| compound | space group | method | calculated density [g/cm^3] | mean nearest-neighbor separation [angstrom] | lattice parameter a [angstrom] | lattice constant b [angstrom] | unit-cell parameter c [angstrom] | mean bond length between the Pd site and its 12 nearest neighbours [angstrom] |
|---|---|---|---|---|---|---|---|---|
| TaPd3 | Pmmn | r²SCAN | 13.65 | 2.744 | 4.563 | 5.489 | 4.860 | 2.783 |